| compound | system | functional | remark | energy barrier to the tetragonal phase [meV per formula unit] |
|---|---|---|---|---|
| charge-compensated Gd/Si co-doped polar orthorhombic Hf0.5Zr0.5O2 (Pca2_1) with Gd on 12.5% and Si on 6.25% of cation sites and vacancies on 3.12% of O sites | zero external stress, single Hf13Zr13Gd4Si2O62 SQS cell, concerted ferroelectric switching via tetragonal geometry | r²SCAN+rVV10 | not checked against measurements; a more distorted form of the stress-free polar phase is lower; the tetragonal structure is distorted; the reversed state isn't stable | 2.6 |
| polar Pca2₁ phase of ZrO2 with 6.25 cat.% Al and compensating vacancies on 1.56% of O sites | zero external stress, single Zr30Al2O63 SQS cell, concerted ferroelectric switching via tetragonal geometry | HSE06 on r²SCAN+rVV10 geometries | not checked against measurements; the reversed state isn't stable | 11.4 |
| charge-compensated La/Ga co-doped polar orthorhombic Hf0.5Zr0.5O2 (Pca2_1) with La on 6.25% and Ga on 6.25% of cation sites and vacancies on 3.12% of O sites | zero external stress, single Hf14Zr14La2Ga2O62 SQS cell, concerted ferroelectric switching via tetragonal geometry | r²SCAN+rVV10 | not checked against measurements; the tetragonal structure is distorted; the reversed state isn't stable | 25.0 |
| nitrogen-doped polar orthorhombic ZrO2 (space group Pca2_1), N on 6.25% of anion sites, compensating V_O on 3.12% of O sites | free of stress, Zr32O58N4 per cell, coherent 180° polarization switching through the tetragonal (t) phase | r²SCAN+rVV10 | not checked against measurements; the polar phase is strongly distorted; a more distorted form of the stress-free polar phase is lower; the reversed state isn't stable | 11.1 |
| polar orthorhombic (Pca21) ZrO2 with Al on 6.25% of the cation sites and compensating vacancies on 1.56% of the O sites | (111) film at +1% biaxial strain, one quasi-random Zr30Al2O63 cell, uniform polarization reversal through the tetragonal structure | r²SCAN+rVV10 | not checked against measurements; the reversed state isn't stable | 14.0 |
| polar Pca2₁ phase of ZrO2 with 3.12 cat.% Ba and compensating vacancies on 1.56% of O sites | (001) epitaxial film, biaxial strain of -1%, alloy modelled by one Zr31BaO63 SQS, spatially uniform switching via a tetragonal structure | r²SCAN+rVV10 | not checked against measurements; the reversed state isn't stable | 41.5 |
| polar Pca2₁ phase of Hf0.5Zr0.5O2 with 18.8 cat.% Sm and compensating vacancies on 4.69% of O sites | zero external stress, single Hf13Zr13Sm6O61 SQS cell, concerted ferroelectric switching via tetragonal geometry | r²SCAN+rVV10 | not checked against measurements; the polar phase is strongly distorted; a more distorted form of the stress-free polar phase is lower; the tetragonal structure is distorted; the reversed state isn't stable | 4.1 |
| polar Pca2₁ phase of ZrO2 with 18.8 cat.% Sb and compensating vacancies on 4.69% of O sites | zero external stress, single Zr26Sb6O61 SQS cell, concerted ferroelectric switching via tetragonal geometry | r²SCAN+rVV10 | not checked against measurements; the tetragonal structure is distorted; the reversed state isn't stable | 36.2 |
| polar Pca2₁ phase of ZrO2 with 9.38 cat.% Ba and compensating vacancies on 4.69% of O sites | zero external stress, single Zr29Ba3O61 SQS cell, concerted ferroelectric switching via tetragonal geometry | r²SCAN+rVV10 | not checked against measurements; the polar phase is strongly distorted; the tetragonal structure is distorted; the reversed state isn't stable | 7.7 |
| polar Pca2₁ phase of HfO2 with 18.8 cat.% Ga and compensating vacancies on 4.69% of O sites | zero external stress, single Hf26Ga6O61 SQS cell, concerted ferroelectric switching via tetragonal geometry | r²SCAN+rVV10 | not checked against measurements; the tetragonal structure is distorted; the reversed state isn't stable | 16.2 |
| Pca2_1 ZrO2 with 12.5 cat.% Y clustered on adjacent cation sites and compensating V_O on 3.12% of O sites | free of stress, Zr28Y4O62 per cell, coherent 180° polarization switching through the tetragonal (t) phase | HSE06 on r²SCAN+rVV10 geometries | not checked against measurements; the polar phase is strongly distorted; the reversed state isn't stable | 15.3 |
| polar Pca2₁ phase of Hf0.5Zr0.5O2 with 9.38 cat.% Cd and compensating vacancies on 4.69% of O sites | zero external stress, single Zr15Hf14Cd3O61 SQS cell, concerted ferroelectric switching via tetragonal geometry | HSE06 on r²SCAN+rVV10 geometries | not checked against measurements; the polar phase is strongly distorted; a more distorted form of the stress-free polar phase is lower; the tetragonal structure is distorted; the reversed state isn't stable | 8.7 |
| polar orthorhombic (Pca21) ZrO2 with Al on 18.8% of the cation sites and compensating vacancies on 4.69% of the O sites | stress-free, one quasi-random Zr26Al6O61 cell, uniform polarization reversal through the tetragonal structure | r²SCAN+rVV10 | not checked against measurements; the polar phase is strongly distorted; the tetragonal structure is distorted; the reversed state isn't stable | 7.3 |
| polar Pca2₁ phase of Hf0.5Zr0.5O2 with 6.25 cat.% Sr and compensating vacancies on 3.12% of O sites | zero external stress, single Hf15Zr15Sr2O62 SQS cell, concerted ferroelectric switching via tetragonal geometry | r²SCAN+rVV10 | not checked against measurements; the tetragonal structure is distorted; the reversed state isn't stable | 35.4 |
| polar Pca2₁ phase of Hf0.5Zr0.5O2 with 18.8 cat.% Nd and compensating vacancies on 4.69% of O sites | zero external stress, single Hf13Zr13Nd6O61 SQS cell, concerted ferroelectric switching via tetragonal geometry | r²SCAN+rVV10 | not checked against measurements; the polar phase is strongly distorted; the tetragonal structure is distorted; the reversed state isn't stable | 6.0 |
| polar Pca2₁ phase of ZrO2 with 3.12 cat.% Ca and compensating vacancies on 1.56% of O sites | (111) epitaxial film, biaxial strain of +3%, alloy modelled by one Zr31CaO63 SQS, spatially uniform switching via a tetragonal structure | r²SCAN+rVV10 | not checked against measurements; the tetragonal structure is distorted; the reversed state isn't stable | 10.9 |